1. Si diffusion along the Σ17 (530)[001] symmetric tilt grain boundary in bcc W: r2SCAN (remark: this method missed its lab check) segregation energy from its most stable site in bulk W (negative if bound) -1.31 eV
2. a regular Si-Si bond near the interface of SiO2 on Si(001) (model 2), 1.9 Å into the Si from interface 1, total charge 0, reaction: Si-Si + HCl → Si-Cl + H-Si: HSE06 (remark: one path at one site in one model; not checked against measurements) forward barrier 0.92 eV, reverse barrier 1.51 eV, reaction energy (final less initial state) -0.59 eV
3. TS for C hopping inward at Co(0001) in its ferromagnetic state, 2.1 C atoms/nm², between its most stable site up to 2.15 Å deep and that 2.15 to 4.3 Å deep: rev-vdW-DF2 largest displacement of a host atom 0.29 Å, strain energy of the host lattice 1.43 eV
4. wurtzite Al<sub>0.86</sub>B<sub>0.14</sub>N(0001) film sandwiched between two Ta(111) electrodes under short-circuit boundary conditions, 8 cation planes thick, ordered alloy with zigzag chains of the rarer cation, bcc Ta strained to fit the film, single domain: r²SCAN+rVV10 (remark: not checked against measurements; an electrode reconstructed; an interface reacted) out-of-plane polarization in the film's middle as a share of the bulk's 100 %
5. InGaZnO<sub>4</sub> in the amorphous state, O atom (neighbours Ga at 1.85 Å (which has 4 O), Zn at 1.91 Å (4 O), In at 2.16 Å (5 O); 1.68 Å from the defect) at an O vacancy (charge +2; the missing O was bonded to 1 In, 1 Ga and 2 Zn; nearest metals Zn at 1.9 Å, Ga at 2.0 Å, Zn at 2.4 Å, In at 2.5 Å and Ga at 3.2 Å), 1 eV broadening, energy scale calibrated to ZnO's measured peak: LAK with a full core hole on r²SCAN geometries (remark: such values missed their lab check; a learned potential made the glass) onset of the O K-edge absorption (where the cross-section reaches 0.25 Mb) 531.84 eV, centroid of the O K-edge absorption (over 528 to 548 eV) 538.66 eV, peak energy of the O K-edge absorption (1st of 3 peaks) 533.6 eV, peak energy of the O K-edge absorption (2nd of 3 peaks) 536.7 eV, peak energy of the O K-edge absorption (3rd of 3 peaks) 547.1 eV
6. fluorinated monoclinic HfO<sub>2</sub>(-111) at a coverage of 18.3 F nm⁻², one impact of a neutral 50 eV Xe atom, incident along the normal, aimed at a point 0.1 Å from the highest Hf atom, on a line that passes 0.54 Å from F 1.8 Å above the top and 0.10 Å from Hf at the top, slab at 0 K, at the moment of the greatest force on the projectile: r²SCAN molecular dynamics (remark: one trajectory, not a mean) force on the projectile 44.7 eV/Å, distance from the projectile to the nearest Hf atom 1.94 Å, depth of the projectile (below the host's highest atom, negative above it) -1.57 Å, kinetic energy of the projectile 6.12 eV
7. rutile TiO2 with 1 W for Ti and 2 N for O in 16 formula units, lowest arrangement found, stress-free, space group Fmm2, the ideal rutile cell's axes a ≤ b: PBEsol on r²SCAN+rVV10 geometries (remark: this method missed its lab check) optical permittivity along a 7.71, optical permittivity along b 7.71, optical permittivity along c 9.04
8. a-GaZnO (Ga:Zn = 5:1), O atom (bonded to 3 Ga; 2.72 Å from the defect) at an O vacancy holding one H (charge +1; as H on metal; the missing O was bonded to 3 Ga; nearest metals Ga at 1.6 Å, Ga at 1.9 Å, Ga at 3.0 Å, Ga at 3.2 Å and Ga at 3.6 Å): r2SCAN (remark: not checked against measurements; a learned potential made the glass; includes a lasting rearrangement of the glass; without the cell's charged background, about 0.2 eV higher per unit of positive charge; with the core hole its sign may differ) initial-state O 1s binding-energy shift (relative to its element's mean in the defect-free film) 1.34 eV, initial-state O 1s binding-energy shift (relative to the same atom without the defect) 0.10 eV
9. diamond cubic Si, Te<sub>Si</sub>–O<sub>i</sub> complex, net spin 0 μB at charge +2 and 1 μB at charge +1: r2SCAN (remark: such energies were too low in their lab check) vertical emission energy if radiative (electron capture at charge +2) 0.31 eV, vertical photoionization energy (electron release from charge +1) 0.37 eV, vertical emission energy if radiative (hole capture at charge +1) 0.40 eV, vertical photoionization energy (hole release from charge +2) 0.46 eV
10. splitting of the SiF<sub>2</sub>-Si bond by NH<sub>2</sub>O⁻ at a (100)-type edge atom of a water-solvated ten-atom silicon cage with dangling bonds saturated by hydrogen, 3 further explicit waters, etchant at 1 mol/L, associative path: PBE0-D3(BJ)/SMD//B3LYP-D4 (remark: this method missed its lab check; the change with temperature is unreliable) log10 of the Eyring rate per bond in s⁻¹ (80 °C, 1 mol/L of etchant) 6.2
11. GaF3(01-12) with one added GaF3 unit, ligand transfer F* + Hacac → acac* + HF, which hands acac to the added Ga atom (originally bonded to 6 F), 2.01 nm² cell: HSE06-D3(BJ)//r²SCAN+rVV10 (remark: r2SCAN+rVV10 missed its lab check on barriers; a bond has opened before the start, over an unknown barrier; a higher saddle may lie on the way; the barrier may be largely the molecule's release from another site) activation barrier (from the adsorbed state) 1.38 eV, transition-state energy (relative to the separated reactants) -0.60 eV, reverse barrier (from the adsorbed products) 0.27 eV
12. HBr on α-cristobalite SiO<sub>2</sub>(101) with 4.9 Cl/nm², coverage 0.61 per nm², intact: r²SCAN+rVV10 deformation energy of the surface 0.02 eV, deformation energy of the adsorbate 0.00 eV, interaction energy of the deformed adsorbate and surface -0.20 eV, nonlocal dispersion term of the adsorption energy -0.14 eV, zero-point energy change on adsorption 0.03 eV, highest harmonic wavenumber of the adsorbate 2617 cm-1
13. C on Si's site near the interface of nitrided SiO2 on the polar faces of 4H-SiC, 0.9 Å into the amorphous SiO2 from interface 2, the C face, (000-1), of 4H-SiC against nitrided SiO2, at a site bonded to 1 C + 3 O: HSE06 (remark: one site in one model; its depth differs with its charge) net spin moment (charge state -2) 0.00 μB, length of the C atom's shortest bond, to O (charge state -2) 1.198 Å, intrinsic atomic orbital (IAO) charge of the C atom (charge state -2) 0.24 e
14. O3 adsorbed on bare anatase TiO2(001), coverage 0.78 per nm², reacted: split into O2 (on O and Ti) and O (on O and Ti), 1 O-O bond opened: ωB97M-V//r²SCAN+rVV10 (remark: the real surface's reconstruction is left out; the surface is metastable, as it has a lower form; other products may be lower) reactive adsorption energy from the gas (negative if exothermic) -1.96 eV
15. otherwise clean pseudomorphic Si<sub>0.5</sub>Ge<sub>0.5</sub>(001)-2×1 on Si (−2.0% in-plane strain), reaction SiHCl* → SiH* + Cl* (decomposition of an adsorbed fragment; the group's Cl moves to a surface Si atom that is two bonds from its site) bridging the two atoms of one dimer (Si and Si), 2.36 nm² cell: rev-vdW-DF2//r²SCAN+rVV10 (remark: not checked against measurements; one random arrangement of the alloy) reaction energy -0.05 eV
16. substitutional H on an O site in amorphous In-Ga-Sn-Zn oxide, In:Ga:Sn:Zn = 2:1:1:2, mean over sites: HSE06 (relaxed in HSE06) (remark: a learned potential made the glass; not checked against measurements) lowest single-hop barrier (charge +1, H moves among the metals) 1.51 eV
17. the reaction HI* → H* + I* on Ru(0001) precovered with 0.6 cymene per nm², 1.59 nm² cell, cymene: p-cymene: harmonic transition-state theory on optB88-vdW//rev-vdW-DF2 (remark: the same calculation in rev-vdW-DF2 missed its lab check on clean surfaces' barriers; the path may rise further; any barrier to entering the layer is left out; only an estimate, as no saddle converged) log10 of the reaction probability per collision from the gas (300 °C, if the layer doesn't block it) 0.0
18. C<sub>2</sub>H<sub>5</sub>/Mo(110) with 2.3 acac nm⁻² preadsorbed, 1.75 nm² cell, acac: acetylacetonate: r²SCAN+rVV10//rev-vdW-DF2 (remark: the same calculation in rev-vdW-DF2 missed its lab check on clean surfaces; the layer has a lower arrangement that the search missed) formation energy (against CH4(g) and H2(g)) 0.55 eV
19. In-Ga-Zn oxide (amorphous, 1:4:1 metal atomic ratio), O atom (bonded to 2 In, 1 Ga and 1 Zn; to 1 In, 1 Ga and 1 Zn without the defect; 3.95 Å from the defect) at interstitial H (charge -1; as H on metal; nearest metals Ga at 1.7 Å, Ga at 1.8 Å, Ga at 2.6 Å, Zn at 2.7 Å and In at 3.1 Å): r2SCAN (remark: such values missed their lab check; a learned potential made the glass; usually not the lowest form at this charge) quadrupole coupling C_Q of ¹⁷O 2.51 MHz, field-gradient asymmetry η 0.70
20. Zr<sub>2</sub>Al<sub>2</sub>O<sub>7</sub> in the amorphous state, reaction Al-O + H2 → Al-H + H-O of one molecule with one Al-O bond, at one 2.08 Å bond picked as typical, with the attacked Al bonded to 5 O, and the leaving O to 2 Al and 2 Zr at angles of 91°, 94° and 109° to the bond, in the product: r²SCAN+rVV10 (remark: a learned potential made the glass; other bonds change too) Bader charge of the attacked Al 2.47 e, Bader charge of the leaving O -1.39 e, Bader charge of the molecule's attacking H -0.62 e, Bader charge of the transferred H 0.59 e
21. 3C-SiC (F-43m), Ir<sub>Si</sub>, 3C polytype, charge 0, spin 1/2, about Cs symmetry: HSE06 (remark: probably depends on the cell's size) net spin on all the C atoms 0.37 electrons, net spin on all the Ir atoms 0.26 electrons, net spin on all the Si atoms 0.37 electrons
22. a shorted capacitor of wurtzite Al0.67Sc0.33N (0001) between Mo(110) electrodes, 8 cation planes thick, ordered alloy with zigzag chains of the rarer cation, bcc Mo strained to fit the film, abrupt single-domain model, with 1/3 H added for each outermost cation at its top interface, at the bottom electrode: r²SCAN+rVV10 (remark: this method missed its lab check; includes any change in the interface's bonding) change in the electron barrier on polarization switching (pointing away from the electrode minus toward it) -0.32 eV, effective screening length -0.013 Å
23. gaseous Hf(OMe)3(OSiMe3), name: trimethoxo(trimethylsiloxo)hafnium: B2GP-PLYP-D3(BJ)//ωB97X-D3(BJ) (remark: not checked against measurements) vertical ionization energy 9.61 eV, adiabatic ionization energy 8.76 eV
24. a-InZnO (In:Zn = 2:1), Zn atom (bonded to 4 O; to 5 O without the defect; 2.41 Å from the defect) at an O vacancy holding one H (charge +1; as H on metal; the missing O was bonded to 1 In and 2 Zn; nearest metals Zn at 1.9 Å, In at 1.9 Å, Zn at 2.4 Å, In at 3.4 Å and In at 3.5 Å): LAK on r²SCAN geometries (remark: such values missed their lab check; a learned potential made the glass; the sign means little, as η is near 1) quadrupole coupling C_Q of ⁶⁷Zn 25.4 MHz